Relaxed structures from a DFT study of atomic H adsorbed on Al-terminated θ-CuAl2(001) precovered with 3.8 (Cp) per nm²

They can include metastable forms and reference structures, such as a clean host or a free molecule. Learned potentials proposed many of the starting structures, and made any amorphous part.

A slab (Al80C35Cu30H36), relaxed in rev-vdW-DF2 with the first 60 atoms held:
181
Lattice="13.5152 0 0 0 13.5152 0 0 0 25" pbc="T T F"
Al 2.275 0.068 6
Al 5.474 0.428 6
Al 13.447 2.275 6
Al 3.131 2.635 6
Al 7.681 2.771 6
Al 10.88 3.131 6
Al 5.338 4.978 6
Al 8.537 5.338 6
Al 13.087 5.474 6
Al 2.771 5.834 6
Al 10.744 7.681 6
Al 0.428 8.041 6
Al 4.978 8.177 6
Al 8.177 8.537 6
Al 2.635 10.384 6
Al 5.834 10.744 6
Al 10.384 10.88 6
Al 0.068 11.24 6
Al 8.041 13.087 6
Al 11.24 13.447 6
Cu 0 0 7.218
Cu 9.461 1.352 7.218
Cu 5.406 2.703 7.218
Cu 1.352 4.055 7.218
Cu 10.812 5.406 7.218
Cu 6.758 6.758 7.218
Cu 2.703 8.109 7.218
Cu 12.164 9.461 7.218
Cu 8.109 10.812 7.218
Cu 4.055 12.164 7.218
Al 3.987 0.924 8.435
Al 7.186 1.284 8.435
Al 11.736 1.419 8.435
Al 1.419 1.779 8.435
Al 9.393 3.627 8.435
Al 12.591 3.987 8.435
Al 3.627 4.122 8.435
Al 6.826 4.482 8.435
Al 1.284 6.33 8.435
Al 4.482 6.69 8.435
Al 9.033 6.826 8.435
Al 12.232 7.186 8.435
Al 6.69 9.033 8.435
Al 9.889 9.393 8.435
Al 0.924 9.529 8.435
Al 4.122 9.889 8.435
Al 12.096 11.736 8.435
Al 1.779 12.096 8.435
Al 6.33 12.232 8.435
Al 9.529 12.591 8.435
Cu 0 0 9.653
Cu 9.461 1.352 9.653
Cu 5.406 2.703 9.653
Cu 1.352 4.055 9.653
Cu 10.812 5.406 9.653
Cu 6.758 6.758 9.653
Cu 2.703 8.109 9.653
Cu 12.164 9.461 9.653
Cu 8.109 10.812 9.653
Cu 4.055 12.164 9.653
Al 5.504 0.39 10.795
Al 13.469 2.25 10.818
Al 3.081 2.542 10.825
Al 7.68 2.813 10.79
Al 10.914 3.108 10.794
Al 13.094 5.484 10.795
Al 10.703 7.692 10.827
Al 0.439 8.008 10.828
Al 8.165 8.563 10.813
Al 2.616 10.408 10.8
Al 11.221 13.42 10.84
Al 5.355 4.973 10.878
Al 8.546 5.385 10.891
Al 2.748 5.816 10.922
Al 5.04 8.262 10.853
Al 10.387 10.852 10.871
Al 0.04 11.255 10.859
Al 8.072 13.056 10.852
Al 2.221 0.022 10.963
Al 5.888 10.783 10.971
Cu 9.442 1.346 12.062
Cu 5.356 2.69 12.11
Cu 1.331 4.075 12.146
Cu 10.767 5.416 12.116
Cu 6.852 6.771 12.116
Cu 2.744 8.09 12.133
Cu 12.179 9.43 12.09
Cu 4.058 12.161 12.079
Cu 8.183 10.838 12.23
Cu 13.43 13.465 12.22
Al 7.089 1.212 13.031
Al 9.295 3.592 13.013
Al 12.506 3.927 13.001
Al 4.532 6.611 12.97
Al 12.327 7.105 13.028
Al 1.016 9.625 13.009
Al 4.056 0.842 13.197
Al 3.528 3.899 13.185
Al 6.808 4.439 13.211
Al 4.038 9.939 13.189
Al 11.562 1.392 13.287
Al 10.039 9.309 13.29
Al 0.816 1.951 13.416
Al 1.372 6.358 13.431
Al 7.311 8.814 13.422
Al 12.348 11.478 13.44
Al 1.807 12.14 13.39
Al 6.299 12.174 13.412
H 10.786 12.213 13.505
Al 9.204 12.872 13.459
Al 9.143 6.698 13.579
C 4.624 5.561 14.768
C 2.998 0.755 14.958
C 5.059 10.011 14.958
C 6.015 5.083 15.089
C 1.784 1.691 15.198
C 3.744 4.39 15.171
H 8.653 5.014 15.176
H 0.667 7.557 15.213
C 6.252 9.048 15.172
C 5.706 11.393 15.228
C 2.378 12.877 15.226
H 11.316 5.097 15.326
H 6.754 5.855 15.306
H 4.328 6.447 15.379
H 9.745 10.767 15.415
C 9.598 0.045 15.529
C 10.886 0.75 15.49
H 2.032 2.708 15.524
H 2.719 4.614 15.482
C 1.361 6.75 15.507
H 5.963 8.032 15.484
C 10.721 10.288 15.474
C 12.026 10.964 15.493
H 11.866 0.279 15.577
C 9.207 5.892 15.559
H 3.091 12.116 15.579
H 5.013 12.159 15.606
H 3.761 0.956 15.744
C 10.642 2.094 15.83
H 4.308 9.811 15.758
C 8.626 1.035 15.906
H 11.396 2.871 15.936
H 13.411 5.057 15.927
C 10.911 8.969 15.894
H 12.102 11.986 15.877
H 9.537 12.548 15.939
C 9.253 2.273 16.04
C 4.558 3.552 16.028
C 5.866 3.955 15.992
C 10.584 5.575 15.974
H 10.125 8.231 16.034
C 12.958 9.968 15.977
H 7.567 0.836 16.071
C 0.922 0.943 16.139
C 7.145 9.773 16.111
C 6.839 11.095 16.13
H 3.039 8.124 16.164
C 12.289 8.772 16.183
H 0.503 10.144 16.163
C 1.261 13.145 16.156
H 8.789 3.215 16.32
C 0.757 5.636 16.256
C 2.446 7.232 16.365
H 6.686 3.48 16.53
H 4.175 2.715 16.611
H 12.714 7.844 16.553
H 7.973 9.301 16.643
H 0.106 1.4 16.703
H 7.372 11.854 16.706
C 8.605 6.5 16.758
H 0.772 12.376 16.755
H 7.57 6.826 16.855
C 10.777 5.983 17.269
C 1.484 5.434 17.406
C 2.519 6.435 17.483
H 11.706 5.91 17.834
C 9.547 6.556 17.755
H 1.318 4.643 18.137
H 3.238 6.533 18.296
H 9.398 6.974 18.75

A slab (Al80C35Cu30H36), relaxed in rev-vdW-DF2 with the first 60 atoms held:
181
Lattice="13.5152 0 0 0 13.5152 0 0 0 25" pbc="T T F"
Al 2.275 0.068 6
Al 5.474 0.428 6
Al 13.447 2.275 6
Al 3.131 2.635 6
Al 7.681 2.771 6
Al 10.88 3.131 6
Al 5.338 4.978 6
Al 8.537 5.338 6
Al 13.087 5.474 6
Al 2.771 5.834 6
Al 10.744 7.681 6
Al 0.428 8.041 6
Al 4.978 8.177 6
Al 8.177 8.537 6
Al 2.635 10.384 6
Al 5.834 10.744 6
Al 10.384 10.88 6
Al 0.068 11.24 6
Al 8.041 13.087 6
Al 11.24 13.447 6
Cu 0 0 7.218
Cu 9.461 1.352 7.218
Cu 5.406 2.703 7.218
Cu 1.352 4.055 7.218
Cu 10.812 5.406 7.218
Cu 6.758 6.758 7.218
Cu 2.703 8.109 7.218
Cu 12.164 9.461 7.218
Cu 8.109 10.812 7.218
Cu 4.055 12.164 7.218
Al 3.987 0.924 8.435
Al 7.186 1.284 8.435
Al 11.736 1.419 8.435
Al 1.419 1.779 8.435
Al 9.393 3.627 8.435
Al 12.591 3.987 8.435
Al 3.627 4.122 8.435
Al 6.826 4.482 8.435
Al 1.284 6.33 8.435
Al 4.482 6.69 8.435
Al 9.033 6.826 8.435
Al 12.232 7.186 8.435
Al 6.69 9.033 8.435
Al 9.889 9.393 8.435
Al 0.924 9.529 8.435
Al 4.122 9.889 8.435
Al 12.096 11.736 8.435
Al 1.779 12.096 8.435
Al 6.33 12.232 8.435
Al 9.529 12.591 8.435
Cu 0 0 9.653
Cu 9.461 1.352 9.653
Cu 5.406 2.703 9.653
Cu 1.352 4.055 9.653
Cu 10.812 5.406 9.653
Cu 6.758 6.758 9.653
Cu 2.703 8.109 9.653
Cu 12.164 9.461 9.653
Cu 8.109 10.812 9.653
Cu 4.055 12.164 9.653
Al 10.983 3.078 10.703
Al 5.469 0.403 10.781
Al 13.506 2.233 10.828
Al 3.083 2.552 10.834
Al 7.677 2.833 10.792
Al 5.307 4.997 10.842
Al 13.089 5.481 10.795
Al 10.704 7.694 10.821
Al 0.436 7.995 10.811
Al 8.17 8.563 10.812
Al 2.636 10.4 10.795
Al 0.079 11.232 10.792
Al 8.024 13.08 10.783
Al 8.544 5.397 10.906
Al 2.716 5.825 10.932
Al 5.036 8.264 10.856
Al 10.4 10.856 10.901
Al 11.209 13.405 10.885
Al 2.221 0.026 10.966
Al 5.885 10.779 10.977
Cu 9.42 1.35 12.043
Cu 5.351 2.719 12.112
Cu 10.767 5.437 12.111
Cu 6.844 6.777 12.119
Cu 2.733 8.093 12.128
Cu 12.193 9.411 12.072
Cu 4.049 12.161 12.086
Cu 1.314 4.075 12.151
Cu 8.199 10.862 12.236
Cu 13.418 13.457 12.226
Al 9.436 3.578 12.909
Al 7.026 1.177 12.966
Al 12.481 3.91 12.988
Al 4.499 6.63 12.977
Al 12.335 7.108 13.025
Al 1.034 9.621 12.981
Al 4.03 0.861 13.188
Al 3.503 3.899 13.207
Al 6.689 4.507 13.215
Al 4.045 9.926 13.182
Al 11.541 1.369 13.295
Al 10.044 9.339 13.277
Al 0.795 1.954 13.426
Al 7.3 8.834 13.408
Al 12.535 11.429 13.389
Al 6.259 12.143 13.421
Al 1.824 12.155 13.405
Al 9.019 12.926 13.438
Al 1.358 6.368 13.454
Al 9.163 6.754 13.577
H 8.123 3.777 13.94
C 4.576 5.614 14.779
C 2.991 0.781 14.961
C 5.044 9.995 14.962
C 5.982 5.134 15.074
C 1.772 1.711 15.203
C 3.712 4.417 15.172
H 8.644 5.037 15.188
H 0.636 7.591 15.223
C 6.247 9.04 15.166
C 5.685 11.38 15.24
C 2.379 12.898 15.238
H 11.318 5.131 15.31
H 6.702 5.92 15.311
H 9.629 10.739 15.338
C 10.943 0.764 15.435
H 4.28 6.479 15.417
C 10.63 10.309 15.388
C 11.905 11.054 15.387
H 2.018 2.731 15.521
H 2.692 4.637 15.501
C 9.206 5.916 15.545
C 1.316 6.778 15.53
H 5.965 8.019 15.466
C 9.691 13.495 15.462
H 11.945 0.349 15.565
H 3.098 12.148 15.6
H 4.988 12.138 15.625
H 3.756 0.994 15.742
C 10.619 2.081 15.819
H 4.295 9.781 15.761
H 11.927 12.071 15.784
C 8.667 0.914 15.867
H 11.329 2.898 15.941
H 13.351 5.082 15.884
C 10.881 9.023 15.87
C 12.878 10.112 15.918
H 9.694 12.494 15.898
H 7.62 0.656 16.029
C 9.228 2.177 16.039
C 5.84 4.017 16.006
C 10.587 5.611 15.958
H 10.128 8.256 16.034
C 4.541 3.602 16.051
C 7.133 9.762 16.114
H 0.413 10.339 16.096
C 6.819 11.081 16.143
C 0.923 0.963 16.157
C 0.691 5.653 16.244
H 2.991 8.126 16.246
C 12.264 8.899 16.173
C 1.266 13.168 16.175
H 8.711 3.086 16.337
C 2.385 7.237 16.419
H 4.165 2.772 16.649
H 6.663 3.564 16.558
H 12.728 8.008 16.588
H 7.96 9.29 16.646
H 0.115 1.422 16.731
C 8.608 6.537 16.741
H 7.348 11.837 16.728
H 7.571 6.851 16.841
H 0.784 12.403 16.786
C 10.786 6.038 17.247
C 1.395 5.421 17.402
C 2.434 6.415 17.52
C 9.555 6.608 17.733
H 11.72 5.977 17.804
H 1.213 4.614 18.112
H 3.14 6.49 18.346
H 9.408 7.035 18.725

A slab (Al80C35Cu30H36), relaxed in rev-vdW-DF2 with the first 60 atoms held:
181
Lattice="13.5152 0 0 0 13.5152 0 0 0 25" pbc="T T F"
Al 2.275 0.068 6
Al 5.474 0.428 6
Al 13.447 2.275 6
Al 3.131 2.635 6
Al 7.681 2.771 6
Al 10.88 3.131 6
Al 5.338 4.978 6
Al 8.537 5.338 6
Al 13.087 5.474 6
Al 2.771 5.834 6
Al 10.744 7.681 6
Al 0.428 8.041 6
Al 4.978 8.177 6
Al 8.177 8.537 6
Al 2.635 10.384 6
Al 5.834 10.744 6
Al 10.384 10.88 6
Al 0.068 11.24 6
Al 8.041 13.087 6
Al 11.24 13.447 6
Cu 0 0 7.218
Cu 9.461 1.352 7.218
Cu 5.406 2.703 7.218
Cu 1.352 4.055 7.218
Cu 10.812 5.406 7.218
Cu 6.758 6.758 7.218
Cu 2.703 8.109 7.218
Cu 12.164 9.461 7.218
Cu 8.109 10.812 7.218
Cu 4.055 12.164 7.218
Al 3.987 0.924 8.435
Al 7.186 1.284 8.435
Al 11.736 1.419 8.435
Al 1.419 1.779 8.435
Al 9.393 3.627 8.435
Al 12.591 3.987 8.435
Al 3.627 4.122 8.435
Al 6.826 4.482 8.435
Al 1.284 6.33 8.435
Al 4.482 6.69 8.435
Al 9.033 6.826 8.435
Al 12.232 7.186 8.435
Al 6.69 9.033 8.435
Al 9.889 9.393 8.435
Al 0.924 9.529 8.435
Al 4.122 9.889 8.435
Al 12.096 11.736 8.435
Al 1.779 12.096 8.435
Al 6.33 12.232 8.435
Al 9.529 12.591 8.435
Cu 0 0 9.653
Cu 9.461 1.352 9.653
Cu 5.406 2.703 9.653
Cu 1.352 4.055 9.653
Cu 10.812 5.406 9.653
Cu 6.758 6.758 9.653
Cu 2.703 8.109 9.653
Cu 12.164 9.461 9.653
Cu 8.109 10.812 9.653
Cu 4.055 12.164 9.653
Al 10.632 7.716 10.719
Al 5.476 0.405 10.796
Al 13.466 2.249 10.811
Al 3.074 2.557 10.838
Al 7.674 2.823 10.775
Al 10.905 3.098 10.775
Al 13.08 5.474 10.819
Al 0.434 7.983 10.821
Al 8.127 8.58 10.823
Al 2.647 10.398 10.789
Al 0.09 11.229 10.782
Al 8.024 13.082 10.791
Al 5.361 4.971 10.878
Al 8.54 5.381 10.888
Al 2.753 5.812 10.902
Al 5.036 8.261 10.852
Al 10.397 10.865 10.905
Al 11.209 13.405 10.874
Al 2.226 0.033 10.964
Al 5.887 10.784 10.978
Cu 9.425 1.346 12.049
Cu 5.339 2.703 12.11
Cu 10.756 5.394 12.104
Cu 6.857 6.771 12.119
Cu 2.742 8.075 12.138
Cu 12.194 9.418 12.062
Cu 4.056 12.167 12.084
Cu 1.314 4.101 12.173
Cu 8.193 10.858 12.243
Cu 13.423 13.451 12.213
Al 12.125 7.181 12.948
Al 7.061 1.247 13.016
Al 9.283 3.581 13.004
Al 12.456 3.832 12.956
Al 4.549 6.593 12.967
Al 1.055 9.654 12.951
Al 4.028 0.862 13.188
Al 3.519 3.895 13.215
Al 6.809 4.431 13.223
Al 4.062 9.928 13.173
Al 11.545 1.324 13.295
Al 10.041 9.325 13.276
Al 0.813 1.938 13.407
Al 7.321 8.81 13.428
Al 12.521 11.441 13.373
Al 1.831 12.162 13.398
Al 6.266 12.175 13.419
Al 9.011 12.926 13.442
Al 1.538 6.348 13.506
Al 9.151 6.694 13.573
H 13.322 6.562 13.899
C 4.632 5.543 14.773
C 2.991 0.773 14.962
C 5.061 10.004 14.953
C 6.026 5.065 15.09
C 1.77 1.702 15.198
C 3.749 4.376 15.193
H 8.679 5 15.179
H 0.933 7.758 15.229
C 6.258 9.045 15.173
C 5.699 11.391 15.232
C 2.379 12.891 15.235
H 11.347 5.113 15.313
H 6.754 5.847 15.314
C 10.94 0.755 15.441
H 4.346 6.435 15.378
C 10.633 10.3 15.387
H 9.632 10.732 15.367
C 11.908 11.04 15.382
H 2.014 2.723 15.515
H 2.734 4.618 15.529
H 5.969 8.028 15.483
C 9.687 13.49 15.477
H 11.941 0.34 15.58
C 9.229 5.883 15.559
C 1.525 6.89 15.566
H 3.097 12.14 15.597
H 4.996 12.142 15.623
H 3.755 0.985 15.743
H 4.304 9.801 15.745
C 10.618 2.079 15.803
C 10.894 8.995 15.815
H 11.944 12.053 15.788
C 8.664 0.913 15.867
H 11.328 2.897 15.914
H 13.426 5.32 15.92
C 12.892 10.083 15.858
H 9.684 12.487 15.908
H 7.618 0.658 16.038
C 9.226 2.182 16.015
C 5.874 3.949 16.014
C 10.616 5.598 15.96
H 10.142 8.226 15.977
H 0.429 10.308 16.028
C 4.568 3.55 16.062
C 12.284 8.858 16.075
C 7.139 9.771 16.122
C 6.83 11.091 16.141
C 0.919 0.955 16.15
C 1.262 13.159 16.17
H 8.711 3.094 16.304
C 0.81 5.817 16.278
H 3.291 8.107 16.296
H 12.759 7.95 16.436
C 2.627 7.257 16.454
H 6.692 3.482 16.56
H 0.109 1.414 16.722
H 4.184 2.725 16.662
H 7.963 9.3 16.662
H 7.356 11.849 16.726
C 8.632 6.505 16.75
H 0.78 12.393 16.78
H 7.593 6.813 16.853
C 10.82 6.042 17.243
C 1.501 5.519 17.43
C 2.614 6.427 17.551
C 9.587 6.603 17.733
H 11.759 6.001 17.795
H 1.26 4.722 18.133
H 3.324 6.445 18.377
H 9.445 7.043 18.72

A slab (Al80C35Cu30H35), relaxed in rev-vdW-DF2 with the first 60 atoms held:
180
Lattice="13.5152 0 0 0 13.5152 0 0 0 25" pbc="T T F"
Al 2.275 0.068 6
Al 5.474 0.428 6
Al 13.447 2.275 6
Al 3.131 2.635 6
Al 7.681 2.771 6
Al 10.88 3.131 6
Al 5.338 4.978 6
Al 8.537 5.338 6
Al 13.087 5.474 6
Al 2.771 5.834 6
Al 10.744 7.681 6
Al 0.428 8.041 6
Al 4.978 8.177 6
Al 8.177 8.537 6
Al 2.635 10.384 6
Al 5.834 10.744 6
Al 10.384 10.88 6
Al 0.068 11.24 6
Al 8.041 13.087 6
Al 11.24 13.447 6
Cu 0 0 7.218
Cu 9.461 1.352 7.218
Cu 5.406 2.703 7.218
Cu 1.352 4.055 7.218
Cu 10.812 5.406 7.218
Cu 6.758 6.758 7.218
Cu 2.703 8.109 7.218
Cu 12.164 9.461 7.218
Cu 8.109 10.812 7.218
Cu 4.055 12.164 7.218
Al 3.987 0.924 8.435
Al 7.186 1.284 8.435
Al 11.736 1.419 8.435
Al 1.419 1.779 8.435
Al 9.393 3.627 8.435
Al 12.591 3.987 8.435
Al 3.627 4.122 8.435
Al 6.826 4.482 8.435
Al 1.284 6.33 8.435
Al 4.482 6.69 8.435
Al 9.033 6.826 8.435
Al 12.232 7.186 8.435
Al 6.69 9.033 8.435
Al 9.889 9.393 8.435
Al 0.924 9.529 8.435
Al 4.122 9.889 8.435
Al 12.096 11.736 8.435
Al 1.779 12.096 8.435
Al 6.33 12.232 8.435
Al 9.529 12.591 8.435
Cu 0 0 9.653
Cu 9.461 1.352 9.653
Cu 5.406 2.703 9.653
Cu 1.352 4.055 9.653
Cu 10.812 5.406 9.653
Cu 6.758 6.758 9.653
Cu 2.703 8.109 9.653
Cu 12.164 9.461 9.653
Cu 8.109 10.812 9.653
Cu 4.055 12.164 9.653
Al 5.476 0.405 10.794
Al 13.457 2.249 10.814
Al 3.077 2.547 10.83
Al 7.675 2.833 10.775
Al 10.909 3.108 10.794
Al 13.087 5.47 10.791
Al 10.701 7.69 10.819
Al 0.44 7.986 10.815
Al 8.17 8.567 10.813
Al 2.64 10.399 10.795
Al 0.081 11.228 10.79
Al 8.026 13.085 10.791
Al 5.355 4.98 10.88
Al 8.544 5.395 10.886
Al 2.747 5.813 10.925
Al 5.04 8.263 10.853
Al 10.401 10.856 10.906
Al 11.206 13.406 10.88
Al 2.218 0.026 10.965
Al 5.89 10.783 10.979
Cu 9.423 1.363 12.051
Cu 5.34 2.709 12.111
Cu 1.32 4.069 12.144
Cu 10.757 5.412 12.113
Cu 6.851 6.779 12.116
Cu 2.747 8.082 12.131
Cu 12.196 9.398 12.075
Cu 4.053 12.164 12.085
Cu 8.2 10.865 12.241
Cu 13.413 13.451 12.222
Al 7.057 1.247 13.013
Al 9.277 3.606 13.005
Al 12.496 3.927 13.004
Al 4.533 6.614 12.973
Al 12.319 7.085 13.019
Al 1.045 9.62 12.975
Al 4.029 0.862 13.187
Al 3.513 3.915 13.194
Al 6.796 4.453 13.228
Al 4.059 9.925 13.177
Al 11.55 1.385 13.278
Al 10.043 9.311 13.272
Al 0.799 1.949 13.411
Al 1.361 6.356 13.431
Al 7.318 8.822 13.418
Al 12.537 11.419 13.388
Al 1.825 12.154 13.401
Al 6.265 12.173 13.419
Al 9.014 12.937 13.439
Al 9.135 6.695 13.579
C 4.614 5.579 14.776
C 2.989 0.779 14.956
C 5.058 10.002 14.956
C 6.004 5.091 15.099
C 1.771 1.711 15.192
C 3.725 4.41 15.176
H 8.652 5.015 15.199
H 0.633 7.582 15.196
C 6.258 9.046 15.168
C 5.695 11.389 15.234
C 2.376 12.897 15.234
H 11.318 5.124 15.33
H 6.74 5.863 15.325
H 9.632 10.741 15.327
C 10.931 0.772 15.435
H 4.324 6.465 15.388
C 10.631 10.31 15.388
C 11.906 11.053 15.387
H 2.017 2.731 15.508
H 2.702 4.645 15.488
C 1.328 6.781 15.503
H 5.973 8.027 15.475
C 9.682 13.501 15.466
H 11.936 0.36 15.552
C 9.204 5.899 15.572
H 3.094 12.148 15.599
H 4.994 12.142 15.624
H 3.754 0.99 15.738
C 10.605 2.092 15.799
H 4.306 9.793 15.752
H 11.93 12.072 15.782
C 8.654 0.921 15.86
H 11.313 2.911 15.915
H 13.382 5.086 15.931
C 10.881 9.021 15.86
C 12.88 10.109 15.914
H 9.685 12.5 15.903
H 7.61 0.66 16.031
C 9.211 2.19 16.011
C 4.531 3.576 16.047
C 5.84 3.972 16.014
C 10.588 5.606 15.978
H 10.128 8.252 16.019
C 0.92 0.967 16.147
H 3.009 8.156 16.149
C 7.142 9.772 16.114
H 0.415 10.334 16.093
C 6.829 11.091 16.138
C 12.264 8.894 16.162
C 1.261 13.171 16.169
H 8.693 3.1 16.303
C 0.727 5.669 16.257
C 2.413 7.267 16.358
H 4.139 2.748 16.637
H 6.652 3.498 16.565
H 12.728 8.002 16.572
H 7.969 9.302 16.65
H 0.11 1.427 16.718
H 7.357 11.849 16.722
C 8.607 6.525 16.764
H 0.776 12.408 16.781
H 7.569 6.838 16.866
C 10.792 6.047 17.261
C 1.456 5.471 17.405
C 2.491 6.473 17.477
C 9.561 6.614 17.749
H 11.729 5.997 17.814
H 1.294 4.681 18.139
H 3.214 6.573 18.286
H 9.418 7.052 18.736
